When a surface Mo atom (bonded to O and 10 Mo, and to O and C of the adsorbate; 1.1 Å below the adsorbate-free surface's top heavy atom) beside reacted tricarbonyl(1,3-cyclohexadiene)ruthenium (split into C8H8O2Ru (on Mo and O) and CO (on Mo)) on Mo(110)-(2×1) with 0.5 ML of O in threefold hollow sites (θ = 0.89 nm⁻²) is calculated with PBEsol ΔSCF on r²SCAN+rVV10 geometries (remark: its lab check passed, but had no case like this; other products may be lower), the binding energy Eb of the molybdenum 3d5/2 level with respect to the Fermi energy after calibration to one experimental line is 228.23 eV and the Mo 3d5/2 binding energy shift relative to the substrate peak is 0.33 eV.